Q: What does MACE-MPA-0 (machine-learned potential) give for CuAu-ordered In0.5Ga0.5P ([001] axis strained uniaxially by +0.5%)?
A: The cell volume per atom is 23.8 A^3/atom.

Task: estimate the PBEsol result for Pd6AgAu3Sn2 (Cm, No. 8).
Answer: cell volume per atom 16.2 A^3/atom